Calculations on the Cl_C–Ti_Si pair in 4H-silicon carbide (4H polytype, charge -1, spin 1, on the quasi-cubic site of C and the quasi-cubic site of Si, about Cs symmetry, nucleus: Cl with 2 Si at 2.22 Å and 1 Ti at 2.37 Å, part of the defect, 2.37 Å from the atom with the most spin) with PBEsol on HSE06 geometries yield an eQV_zz/h for ³⁵Cl of 19.6 MHz and an atomic spin population (Voronoi partitioning) of 0.081 electrons. With r²SCAN on HSE06 geometries, we obtain for the Cl_O–H_i pair in m-zirconia (charge -1, spin 1/2, on the O site with 3 Zr at a mean 2.09 Å, about C1 symmetry, nucleus: Cl with 1 H at 2.42 Å, 4 Zr at 2.44 to 2.85 Å and 3 O at 2.55 to 2.77 Å, part of the defect, 2.47 Å from the atom with the most spin) an eQV_zz/h for ³⁵Cl of 11.5 MHz and an atomic spin population (Voronoi partitioning) of 0.020 electrons. With HSE06, we obtain for Cl on O's site in cubic Y2O3 [Ia-3] (charge 0, spin 1/2, about C1 symmetry, nucleus: Cl with 4 Y at 2.53 to 2.75 Å and 1 O at 2.89 Å, part of the defect, 2.64 Å from the atom with the most spin) an eQV_zz/h for ³⁵Cl of -5.41 MHz, an EFG asymmetry parameter η of 0.61, an atomic spin population (Voronoi partitioning) of 0.008 electrons, a s-orbital spin population in the atom's PAW sphere of 0.001 electrons, a l = 1 component of the spin population in the atom's PAW sphere of 0.002 electrons and a Nd↑ − Nd↓ in the atom's PAW sphere of 0.001 electrons.